{"compound": "Cs2KTlBr6", "space_group": "Fm-3m", "method": "HSE06 under pressure (with r2SCAN+rVV10's cells and pressures)", "HSE06 band gap volume deformation potential [eV]": -2.05, "change in the lowest direct HSE06 energy gap per unit volumetric strain [eV]": -2.05}
{"compound": "Cs2AgF5", "space_group": "C2/m", "method": "HSE06 under pressure (with r2SCAN's cells and pressures)", "HSE06 band gap volume deformation potential [eV]": -1.61, "change in the lowest direct HSE06 energy gap per unit volumetric strain [eV]": -1.70}
{"compound": "Sr3P2S8", "space_group": "P-3m1", "method": "HSE06, on r2SCAN+rVV10's cells", "HSE06 band gap volume deformation potential [eV]": 2.91, "HSE06 gap pressure coefficient ∂E_g/∂p [meV per GPa]": -67.0}
{"compound": "K4MgZnSn2", "space_group": "Pmma", "method": "HSE06 under pressure (with r2SCAN's cells and pressures)", "HSE06 band gap volume deformation potential [eV]": -0.19, "change in the lowest direct HSE06 energy gap per unit volumetric strain [eV]": -0.18}
{"compound": "vacancy-ordered double perovskite Cs2TeBr6", "method": "HSE06 under pressure (with r2SCAN's cells and pressures)", "HSE06 band gap volume deformation potential [eV]": 2.24, "change in the lowest direct HSE06 energy gap per unit volumetric strain [eV]": 1.40}
{"compound": "chalcopyrite CuAlSe2", "space_group": "I-42d", "method": "HSE06 under pressure (with r2SCAN's cells and pressures)", "HSE06 band gap volume deformation potential [eV]": -4.72, "change in the lowest direct HSE06 energy gap per unit volumetric strain [eV]": -4.72}
{"compound": "RbLiS", "space_group": "P4/nmm", "method": "HSE06 under pressure (with r2SCAN's cells and pressures)", "HSE06 band gap volume deformation potential [eV]": -4.91, "change in the lowest direct HSE06 energy gap per unit volumetric strain [eV]": -5.27}
{"compound": "scheelite-type AgTcO4", "method": "HSE06, on r2SCAN's cells", "HSE06 band gap volume deformation potential [eV]": 5.77, "HSE06 gap pressure coefficient ∂E_g/∂p [meV per GPa]": -114.3}
{"compound": "CsBaP", "space_group": "P4/nmm", "method": "HSE06 under pressure (with r2SCAN's cells and pressures)", "HSE06 band gap volume deformation potential [eV]": -4.03, "change in the lowest direct HSE06 energy gap per unit volumetric strain [eV]": -3.57}
{"compound": "Rb2AgIrBr6", "space_group": "P-3m1", "method": "HSE06 under pressure (with r2SCAN+rVV10's cells and pressures)", "HSE06 band gap volume deformation potential [eV]": 2.49, "change in the lowest direct HSE06 energy gap per unit volumetric strain [eV]": 2.51}
{"compound": "CsNa2Pb2Cl7", "space_group": "I4/mmm", "method": "HSE06, on PBEsol's cells", "HSE06 band gap volume deformation potential [eV]": 2.54, "HSE06 gap pressure coefficient ∂E_g/∂p [meV per GPa]": -121.2}
{"compound": "TlLaSe2", "space_group": "R-3m", "method": "HSE06, on r2SCAN+rVV10's cells", "HSE06 band gap volume deformation potential [eV]": 5.23, "HSE06 gap pressure coefficient ∂E_g/∂p [meV per GPa]": -127.6}
{"compound": "BaLaMgScTe5", "space_group": "Cmc21", "method": "HSE06, on r2SCAN's cells", "HSE06 band gap volume deformation potential [eV]": 1.66, "HSE06 gap pressure coefficient ∂E_g/∂p [meV per GPa]": -40.9}
{"compound": "Ag2Te4IBr", "space_group": "C2", "method": "HSE06 under pressure (with r2SCAN+rVV10's cells and pressures)", "HSE06 band gap volume deformation potential [eV]": 4.22, "change in the lowest direct HSE06 energy gap per unit volumetric strain [eV]": 3.06}
{"compound": "Cs5CuAs2", "space_group": "R-3m", "method": "HSE06 under pressure (with r2SCAN+rVV10's cells and pressures)", "HSE06 band gap volume deformation potential [eV]": 1.35, "change in the lowest direct HSE06 energy gap per unit volumetric strain [eV]": 0.44}
{"compound": "Na4LiAu3O4", "space_group": "Pmn21", "method": "HSE06, on r2SCAN's cells", "HSE06 band gap volume deformation potential [eV]": 2.81, "HSE06 gap pressure coefficient ∂E_g/∂p [meV per GPa]": -57.6}